Calculated properties

Crystal	Symmetry	Method	Remark	Activation barrier Ea for dissociative adsorption of H2O(g) calculated with the r2SCAN functional [eV]
chalcopyrite MgSnAs2(110) surface	I-42d, tetragonal	r²SCAN	on (110), with the saddle 0.38 eV below the gas	0.00